Crystal, System, Method, Remark, "Lower bound on the uptake rate on Pt(111) relative to that on HfO2 at 150 °C, as log10", "Lower bound on the uptake rate on Pt(111) relative to that on HfO2 at 250 °C, as log10", "Lower bound on the uptake rate on Pt(111) relative to that on HfO2 at 350 °C, as log10", "log10(uptake rate on Pt(111) / uptake rate on HfO2) at 150 °C, upper limit", "log10(uptake rate on Pt(111) / uptake rate on HfO2) at 250 °C, upper limit", "log10(uptake rate on Pt(111) / uptake rate on HfO2) at 350 °C, upper limit"
clean Pt(111) compared with amorphous HfO2 with an OH density of 6.7 nm⁻², "initial uptake of tetrakis(dimethylamido)hafnium after the inhibitor acetylacetone (enol) (100 Pa; a full layer wherever it stays), partial pressure of the precursor: 10 Pa", transition-state theory on optB88-vdW//r2SCAN+rVV10 (no better than guessing on published processes), "r2SCAN+rVV10 missed its lab check on sticking probabilities; first steps on ideal surfaces, not a film's selectivity; one patch of a glass that a learned potential made; the limits are for a further step that takes 1 s or no time; this approach missed its lab check on selectivity; uptake on HfO2 may be too low", 12.4, 10.9, 9.2, 18.5, 18.5, 16.4